Calculated properties

Within r²SCAN, ordered BeTe$_{0.5}$Se$_{0.5}$ (space group P-4m2, No. 115) (remark: signs depend on the cell's orientation) is found to have a piezoelectric strain constant d15 of -4.8 pC/N and a piezoelectric strain constant d31 of -2.3 pC/N. Within r²SCAN+U and HSE06, NiU$_3$O$_{10}$ (space group P-1, No. 2) is found to have an ε$_{inf}$ of 4.40, an ionic permittivity of 9.03, an index of refraction of 2.10, a Δn of 0.149, a sub-gap reflectivity R of 0.125 and an electronic polarizability α$_e$ of 25.6 Å³ per formula unit. Ga$_2$Al$_2$GeO$_8$ (space group C2/m, No. 12) was studied in r²SCAN, where its mean phonon frequency ⟨ω⟩ for Ga atoms equals 238 cm⁻¹, its mean phonon frequency ⟨ω⟩ for Al atoms equals 481 cm⁻¹, its mean phonon frequency ⟨ω⟩ for Ge atoms equals 281 cm⁻¹ and its mean phonon frequency ⟨ω⟩ for O atoms equals 510 cm⁻¹. Within PBEsol+U, Cu$_2$V$_2$O$_7$ (space group Fdd2, No. 43) is found to have a position of the strongest infrared absorption band of 730 cm⁻¹, an intensity of the strongest IR band of 3126 km/mol, a summed IR intensity ΣI_IR of 12177 km/mol and a highest LO frequency of the IR-active modes of 999 cm⁻¹. Sc2SnTe4 (space group C2/m) was studied in r²SCAN+rVV10 (remark: may be too low, without LO-TO splitting), where its frequency of the highest phonon mode equals 255 cm⁻¹. Within r²SCAN, Cu$_3$CrS$_4$ (space group P-43m, No. 215) (at T = 300 K) is found to have a cubic force at classical thermal amplitudes (% of harmonic) of 21, a four-phonon share of heat-carrying phonon scattering in per cent of 17 and a coherence contribution to lattice thermal conductivity in percent of 1. Within r²SCAN, Ni$_2$Zn$_3$Si (space group Fd-3m, No. 227) is found to have a mean phonon frequency ⟨ω⟩ for Ni atoms of 205 cm⁻¹, a mean phonon frequency ⟨ω⟩ for Zn atoms of 136 cm⁻¹ and a mean phonon frequency ⟨ω⟩ for Si atoms of 312 cm⁻¹. Sr2MnHfS5 (space group Cmc21) (at 600 K) was studied in r²SCAN, where its cubic force at classical thermal amplitudes (% of harmonic) equals 27, its four-phonon share of heat-carrying phonon scattering in per cent equals 17 and its coherence contribution to lattice thermal conductivity in percent equals 31. Within r²SCAN+SOC, electrons in RbOH (space group Cmc21) is found to have a thermopower at 900 K for a doping level of 1e+18 cm⁻³ of -523 μV/K, a thermopower at 900 K for a doping level of 1e+19 cm⁻³ of -326 μV/K and a thermopower at 900 K for a doping level of 1e+20 cm⁻³ of -146 μV/K. Ac$_2$BiIrO$_8$ (space group P-1, No. 2) (at T = 300 K) was studied in r²SCAN, where its 50% quantile of the κ$_L$-weighted phonon frequency distribution equals 45 cm⁻¹ and its 90% quantile of the κ$_L$-weighted phonon frequency distribution equals 156 cm⁻¹. Within r²SCAN+U, Fe$_2$TiO$_4$ (space group C2/c, No. 15) is found to have a frequency of the highest phonon mode of 691 cm⁻¹, a highest LO phonon frequency at Γ of 687 cm⁻¹, an arithmetic mean of the phonon frequencies of 338 cm⁻¹, a Debye temperature from the mean phonon frequency of 648 K, a largest phonon band gap of 0 cm⁻¹ and a phonon zero-point energy E$_{ZP}$ of 62.8 meV per atom. Pt2Sc2O7 (space group Fd-3m) was studied in HSE, where its ε$_{inf}$ equals 5.99, its index of refraction equals 2.45, its Δn equals 0.000, its sub-gap reflectivity R equals 0.176 and its electronic polarizability α$_e$ equals 17.9 Å³ per formula unit. Within r²SCAN, PrRhC$_2$ (space group Amm2, No. 38) is found to have an E$_f$ of -0.4 eV per atom. ZnBeSe$_2$ (space group Pna2$_1$, No. 33) (at T = 300 K) was studied in r²SCAN, where its frequency below which phonons contribute 50% of κ$_L$ in 100 nm grains equals 67 cm⁻¹ and its frequency below which phonons contribute 90% of κ$_L$ in 100 nm grains equals 170 cm⁻¹. Within HSE06+SOC, LaZnSn (space group P6$_3$/mmc, No. 194) is found to have an a-axis electrical conductivity per relaxation time σ/τ of the undoped material at 300 K of 83 ×10¹⁸ per Ω m s, an a-axis electrical conductivity per relaxation time σ/τ of the undoped material at 600 K of 84 ×10¹⁸ per Ω m s, an a-axis electrical conductivity per relaxation time σ/τ of the undoped material at 900 K of 86 ×10¹⁸ per Ω m s, a conductivity-to-relaxation-time ratio (undoped, c direction, 300 K) of 44 ×10¹⁸ per Ω m s, a conductivity-to-relaxation-time ratio (undoped, c direction, 600 K) of 43 ×10¹⁸ per Ω m s and a conductivity-to-relaxation-time ratio (undoped, c direction, 900 K) of 42 ×10¹⁸ per Ω m s. Within r²SCAN+SOC, electrons as charge carriers in rhombohedral KNbO$_3$ is found to have a thermopower at 300 K for a doping level of 1e+18 cm⁻³ of -587 μV/K, a thermopower at 300 K for a doping level of 1e+19 cm⁻³ of -391 μV/K, a thermopower at 300 K for a doping level of 1e+20 cm⁻³ of -209 μV/K and a thermopower at 300 K for a doping level of 1e+21 cm⁻³ of -91 μV/K.